- K2PbCd2Te4 (space group C2/m), +1% uniaxial strain along [100]: DFT-HSE06 V/N 36.4 Å3/atom
- BaFe$_{2}$N$_{4}$O$_{14}$ (space group C2/c, No. 15): DFT-PBEsol V/N 13.3 Å3/atom
- Sr$_{3}$TiAl$_{2}$O$_{9}$ (space group P$\bar{3}$m1, No. 164), +1% uniaxial strain parallel to [0001]: DFT-PBEsol V/N 11.3 Å3/atom
- NbIrSi (space group Pnma, No. 62): MACE-MPA-0 (machine-learned potential) arithmetic mean of the Voigt and Reuss shear moduli 116.2 GPa, Young's modulus (Voigt–Reuss–Hill average) 302.2 GPa, isotropic Poisson ratio (VRH) 0.301, longitudinal wave speed c$_{L}$ in a polycrystal 5.937 km s⁻¹, aggregate shear-wave velocity V$_{S}$ 3.169 km s⁻¹, θ$_{D}$ from elastic constants 427.5 K
- VNbO$_{5}$ (space group P4/nmm, No. 129): r2SCAN+D3(BJ) direction-averaged hole mass m$_{h}$ (harmonic mean) 2.267 m_0, median energy of optical transitions 5.894 eV
- Ge7Sn (space group P-43m): DFT (LDA) formation energy 0.03 eV/atom
- MnFe$_{3}$CoNi (space group Amm2, No. 38): DFT (LDA) (remark: doubtful: it includes the strain energy of another functional's geometry) formation energy 0.12 eV/atom
- BaSrP₂F₁₀ (space group #44): DFT-PBEsol (remark: doubtful: it relaxed to a cell whose proportions differ from the given one's by over 8%) calculated VBM–CBM gap 4.28 eV
- Zr$_{4}$GaSiC$_{2}$ (space group P$\bar{6}$m2, No. 187), (10$\bar{1}$0)-plane biaxial strain: +2.4%: DFT-r2SCAN V/N 17.2 Å3/atom
- NaLiSc$_{2}$S$_{4}$ (space group P3m1, No. 156), -4.5% biaxial strain parallel to (0001), zero out-of-plane strain: DFT-PBEsol direction-averaged hole mass m$_{h}$ (harmonic mean) 0.447 m_0, E$_{strained}$ − E$_{unstrained}$ 42.06 meV/atom, mean in-plane stress σ$_{∥}$ (positive = tensile) -8.684 GPa
- Sc2MnIr2NiAl2 (space group P-4m2): DFT-r2SCAN (remark: doubtful) total magnetic moment per atom 0.33 μB/atom
- TiSnS2Se2 (space group P-3m1): r2SCAN+rVV10 formation energy -0.95 eV/atom
- C14H16Cl2N2O6 (space group P-1), at 4 GPa: r2SCAN+D3(BJ)-ATM (remark: doubtful) direction-averaged hole mass m$_{h}$ (harmonic mean) 3.650 m_0
- SnAg3Au3In5 (space group P3m1): DFT-PBEsol formation energy -0.06 eV/atom
- Sc6TeSe4 (space group C2/m), on the lattice of Sc6TeS4: DFT-HSE06 calculated VBM–CBM gap 0.00 eV
- TaV$_{2}$Ge$_{2}$ (space group P4/mbm, No. 127): DFT-r2SCAN R at 589 nm 51.90 %, 589 nm refractive index 3.118, 193 nm refractive index 2.268, Im(ñ) at 193 nm 2.588